{"formula": "(010) Ti₂TaAl₃ surface", "sg": "Cmmm", "case": "11.9 Å film", "xc": "HSE06 hybrid DFT", "work function [eV]": 3.99}
{"formula": "Cu₂Te", "sg": "Cmcm", "case": "freestanding sheet, 2 layers", "xc": "vdW-DF3-opt1", "work function [eV]": 4.62}
{"formula": "RhAl3", "sg": "P63/mmc", "case": "(0001) surface, 3.9 Å film", "xc": "BLYP", "work function [eV]": 3.17}
{"formula": "(001) Zr₈CN₂ surface", "sg": "C2/m", "case": "4.9 Å film", "xc": "DFT (PBEsol)", "work function [eV]": 3.85}
{"formula": "Y2CoZn", "sg": "Fm-3m", "case": "(110) surface, 9.6 Å film", "xc": "r2SCAN meta-GGA", "work function [eV]": 3.26}
{"formula": "(0001) In₂Te₃ surface", "sg": "R-3c", "case": "13.3 Å film", "xc": "TASK", "remark": "doubtful", "work function [eV]": 5.74}
{"formula": "(110) AuCuSi surface", "sg": "F-43m", "case": "6.1 Å film", "xc": "r2SCAN meta-GGA", "work function [eV]": 4.70}
{"formula": "MoCo3Al2", "sg": "P4/mmm", "case": "(101) surface, 13.1 Å film", "xc": "DFT (PBEsol)", "work function [eV]": 4.22}
{"formula": "MgSc₃In₂", "case": "(10-10) slab, about 9 Å thick ({211} on the underlying cubic axes), with Ga for the outermost In", "xc": "DFT (PBEsol)", "work function [eV]": 3.60}
{"formula": "(110) TaPd surface", "sg": "P4/mmm", "case": "11.8 Å film", "xc": "r2SCAN meta-GGA", "work function [eV]": 4.28}
{"formula": "MgIr4", "sg": "I4/m", "case": "(110) surface, 4.3 Å film", "xc": "DFT-LDA", "work function [eV]": 4.84}
{"formula": "(010) PdAu₂Sn₄ surface", "sg": "C2/m", "case": "8.3 Å film", "xc": "HSE12s", "work function [eV]": 4.42}